Calculated properties

CaMoO3 (Cmcm), (001) plane strained biaxially by -4.5%; DFT (PBE); average DOS within approximately ±0.2 eV of the Fermi level 0.398 states/eV per atom
NbPtAl2 (I-4m2), lattice fixed to that of NbNiAl2; revPBE; average DOS within approximately ±0.2 eV of the Fermi level 0.819 states/eV per atom; avg. Fermi velocity vF 3.048 10⁵ m/s